First-principles data

HSE06 on r²SCAN geometries run on amorphous In-Ga-Zn oxide (In:Ga:Zn = 3:1:1), In atom (bonded to 6 O; 3.87 Å from the defect) at an O vacancy (charge +2; the missing O was bonded to 2 In and 2 Zn; nearest metals Zn at 2.2 Å, In at 2.5 Å, Zn at 2.6 Å, In at 2.7 Å and Zn at 3.6 Å) (remark: such values missed their lab check, which had only other elements; a learned potential made the glass) finished: ¹¹⁵In NQCC (C_Q) = 146 MHz
r2SCAN run on non-crystalline In-Zn oxide of metal composition In:Zn = 5:1, In atom (bonded to 5 O; 2.69 Å from the defect) at interstitial H (charge -1; as a hydroxyl; nearest metals In at 2.6 Å, In at 2.6 Å, In at 2.7 Å, Zn at 2.9 Å and In at 2.9 Å) (remark: such values missed their lab check, which had only other elements; a learned potential made the glass; it may ionize in a larger cell; metals trap two of the electrons, and in HSE06 such forms are almost never as stable as charge +1; includes a lasting rearrangement of the glass) finished: ¹¹⁵In NQCC (C_Q) = 117 MHz, asymmetry parameter η of the electric field gradient tensor = 0.60
r²SCAN with semicore states run on non-crystalline In-Zn oxide of metal composition In:Zn = 2:1, In atom (bonded to 6 O at 2.10 to 2.26 Å), pristine, quenched model 5 (remark: such values missed their lab check, which had only other elements; a learned potential made the glass) finished: ¹¹⁵In NQCC (C_Q) = -188 MHz
r²SCAN with semicore states run on In-Ga-Zn oxide (amorphous, 2:3:1 metal atomic ratio), In atom (bonded to 6 O at 2.08 to 2.30 Å), pristine, quenched model 3 (remark: such values missed their lab check, which had only other elements; a learned potential made the glass) finished: ¹¹⁵In NQCC (C_Q) = -175 MHz
r2SCAN run on In-Ga-Zn oxide (amorphous, 10:1:1 metal atomic ratio), In atom (bonded to 5 O; 2.64 Å from the defect) at interstitial H (charge -1; as a hydroxyl; nearest metals In at 2.6 Å, In at 2.6 Å, In at 2.8 Å, In at 2.9 Å and Zn at 2.9 Å) (remark: such values missed their lab check, which had only other elements; a learned potential made the glass; metals trap two of the electrons, and in HSE06 such forms are almost never as stable as charge +1; includes a lasting rearrangement of the glass) finished: ¹¹⁵In NQCC (C_Q) = 233 MHz, asymmetry parameter η of the electric field gradient tensor = 0.47
r²SCAN with semicore states run on non-crystalline In-Ga oxide of metal composition In:Ga = 1:2, In atom (bonded to 6 O at 2.07 to 2.50 Å), pristine, quenched model 3 (remark: such values missed their lab check, which had only other elements; a learned potential made the glass) finished: ¹¹⁵In NQCC (C_Q) = -268 MHz
r2SCAN run on In-Ga-Zn oxide (amorphous, 3:2:1 metal atomic ratio), In atom (bonded to 5 O; 3.67 Å from the defect) at interstitial H (charge +1; as a hydroxyl; nearest metals Zn at 2.4 Å, In at 2.6 Å, Zn at 2.8 Å, Ga at 3.2 Å and Ga at 3.4 Å) (remark: such values missed their lab check, which had only other elements; a learned potential made the glass) finished: ¹¹⁵In NQCC (C_Q) = 153 MHz, asymmetry parameter η of the electric field gradient tensor = 0.10
r²SCAN with semicore states run on non-crystalline In-Ga oxide of metal composition In:Ga = 1:1, In atom (bonded to 6 O at 2.14 to 2.32 Å), pristine, quenched model 8 (remark: such values missed their lab check, which had only other elements; a learned potential made the glass) finished: ¹¹⁵In NQCC (C_Q) = 139 MHz